Computed values

at 0 K, r²SCAN gives NaSCN in R3m a maximum r<sub>ij</sub>^S of 4.40 pm/V, a largest n³r at constant strain of 22.5 pm/V and a best-direction ratio of clamped n³r to the dielectric constant along the field of 4.73 pm/V.

at 0 K, the Pockels tensor predicts that NbNaO<sub>2</sub>F<sub>2</sub> in P2<sub>1</sub>/c, #14 has a maximum r<sub>ij</sub>^S of 0.00 pm/V, a best-direction ratio of clamped n³r to the dielectric constant along the field of 0.00 pm/V and a largest n³r at constant strain of 0.00 pm/V.

at 0 K, r²SCAN gives VO<sub>2</sub>F in Cc, #9 a maximum r<sub>ij</sub>^S of 26.18 pm/V, a constant-strain EO figure of merit n³r in the most favorable direction of 253.5 pm/V and a highest ratio of constant-strain n³r to relative permittivity along the field of 24.95 pm/V.

at 0 K, r²SCAN+rVV10 predicts that ordered K<sub>0.25</sub>Li<sub>0.75</sub>NbO<sub>3</sub> in R3, #146 has a maximum r<sub>ij</sub>^S of 57.78 pm/V, a constant-strain EO figure of merit n³r in the most favorable direction of 690.8 pm/V and a highest ratio of constant-strain n³r to relative permittivity along the field of 10.80 pm/V.

at 0 K, r²SCAN gives ZnAlSbTe in R3m a maximum r<sub>ij</sub>^S of 3.47 pm/V, a largest n³r at constant strain of 94.1 pm/V and a best-direction ratio of clamped n³r to the dielectric constant along the field of 8.44 pm/V.

at 0 K, r²SCAN+rVV10 gives PbZnTe2 in R3m a maximum r<sub>ij</sub>^S of 7.81 pm/V, a largest n³r at constant strain of 278.9 pm/V and a best-direction ratio of clamped n³r to the dielectric constant along the field of 16.52 pm/V.

at 0 K, r²SCAN+rVV10 predicts that MgRb<sub>2</sub>GeBr<sub>6</sub> in Pc, #7 has a maximum r<sub>ij</sub>^S of 46.59 pm/V, a constant-strain EO figure of merit n³r in the most favorable direction of 364.2 pm/V and a highest ratio of constant-strain n³r to relative permittivity along the field of 27.10 pm/V.

at 0 K, r²SCAN predicts that TiNa<sub>2</sub>TeO<sub>6</sub> in R3, #146 has a maximum r<sub>ij</sub>^S of 4.86 pm/V, a largest n³r at constant strain of 38.7 pm/V and a best-direction ratio of clamped n³r to the dielectric constant along the field of 3.26 pm/V.

at 0 K, r²SCAN predicts that VZn<sub>2</sub>N<sub>3</sub> in Cmc2<sub>1</sub>, #36 has a maximum r<sub>ij</sub>^S of 6.95 pm/V, a largest n³r at constant strain of 157.9 pm/V and a best-direction ratio of clamped n³r to the dielectric constant along the field of 9.13 pm/V.

at 0 K, r²SCAN+rVV10 predicts that wurtzite MgTe has a maximum r<sub>ij</sub>^S of 0.65 pm/V, a constant-strain EO figure of merit n³r in the most favorable direction of 7.3 pm/V and a highest ratio of constant-strain n³r to relative permittivity along the field of 0.98 pm/V.

at 0 K, r²SCAN gives PaBa<sub>2</sub>SbO<sub>6</sub> in R3, #146 a maximum r<sub>ij</sub>^S of 37.93 pm/V, a largest n³r at constant strain of 426.2 pm/V and a best-direction ratio of clamped n³r to the dielectric constant along the field of 8.77 pm/V.

at 0 K, r²SCAN gives TcAgO<sub>4</sub> in Pmn2<sub>1</sub>, #31 a maximum r<sub>ij</sub>^S of 5.41 pm/V, a constant-strain EO figure of merit n³r in the most favorable direction of 52.8 pm/V and a highest ratio of constant-strain n³r to relative permittivity along the field of 8.37 pm/V.

at 0 K, r²SCAN predicts that TaTi<sub>3</sub>KO<sub>9</sub> in Pmn2<sub>1</sub>, #31 has a maximum r<sub>ij</sub>^S of 30.14 pm/V, a constant-strain EO figure of merit n³r in the most favorable direction of 291.1 pm/V and a highest ratio of constant-strain n³r to relative permittivity along the field of 5.68 pm/V.

at 0 K, r²SCAN gives NaNO<sub>2</sub> in Imm2, #44 a maximum r<sub>ij</sub>^S of 3.09 pm/V, a constant-strain EO figure of merit n³r in the most favorable direction of 11.5 pm/V and a highest ratio of constant-strain n³r to relative permittivity along the field of 2.78 pm/V.

at 0 K, r²SCAN gives MoCsO<sub>3</sub>F in Cm, #8 a maximum r<sub>ij</sub>^S of 17.53 pm/V, a constant-strain EO figure of merit n³r in the most favorable direction of 125.0 pm/V and a highest ratio of constant-strain n³r to relative permittivity along the field of 12.72 pm/V.

at 0 K, the Pockels tensor gives LiAsP2O7 in P-1 a maximum r<sub>ij</sub>^S of 0.00 pm/V, a highest ratio of constant-strain n³r to relative permittivity along the field of 0.00 pm/V and a constant-strain EO figure of merit n³r in the most favorable direction of 0.0 pm/V.

at 0 K, r²SCAN+rVV10 predicts that Hg<sub>2</sub>SiTe<sub>4</sub> in I-4, #82 has a maximum r<sub>ij</sub>^S of 10.37 pm/V, a largest n³r at constant strain of 411.9 pm/V and a best-direction ratio of clamped n³r to the dielectric constant along the field of 22.89 pm/V.

at 0 K, r²SCAN+rVV10 gives AlMg<sub>2</sub>LiTe<sub>4</sub> in I-4, #82 a maximum r<sub>ij</sub>^S of 1.72 pm/V, a constant-strain EO figure of merit n³r in the most favorable direction of 20.9 pm/V and a highest ratio of constant-strain n³r to relative permittivity along the field of 2.80 pm/V.

at 0 K, r²SCAN predicts that CaPb<sub>4</sub>P<sub>3</sub>O<sub>13</sub>H in P6<sub>3</sub>, #173 has a maximum r<sub>ij</sub>^S of 3.93 pm/V, a constant-strain EO figure of merit n³r in the most favorable direction of 29.2 pm/V and a highest ratio of constant-strain n³r to relative permittivity along the field of 0.89 pm/V.

at 0 K, r²SCAN gives Ta<sub>3</sub>Sb<sub>5</sub>O<sub>16</sub> in P1, #1 a maximum r<sub>ij</sub>^S of 5.02 pm/V, a constant-strain EO figure of merit n³r in the most favorable direction of 57.5 pm/V and a highest ratio of constant-strain n³r to relative permittivity along the field of 1.34 pm/V.

at 0 K, r²SCAN predicts that TaSbO4 in Pna21 has a maximum r<sub>ij</sub>^S of 20.26 pm/V, a constant-strain EO figure of merit n³r in the most favorable direction of 264.1 pm/V and a highest ratio of constant-strain n³r to relative permittivity along the field of 2.61 pm/V.

at 0 K, r²SCAN predicts that KSr(CO3)F in P-6m2 has a maximum r<sub>ij</sub>^S of 4.88 pm/V, a constant-strain EO figure of merit n³r in the most favorable direction of 17.6 pm/V and a highest ratio of constant-strain n³r to relative permittivity along the field of 1.34 pm/V.

at 0 K, r²SCAN+rVV10 gives Sr<sub>2</sub>SiSe<sub>3</sub>S in P2<sub>1</sub>, #4 a maximum r<sub>ij</sub>^S of 5.13 pm/V, a constant-strain EO figure of merit n³r in the most favorable direction of 57.6 pm/V and a highest ratio of constant-strain n³r to relative permittivity along the field of 2.06 pm/V.

at 0 K, r²SCAN+rVV10 predicts that LiWO2N in Cc has a maximum r<sub>ij</sub>^S of 23.48 pm/V, a largest n³r at constant strain of 315.9 pm/V and a best-direction ratio of clamped n³r to the dielectric constant along the field of 13.86 pm/V.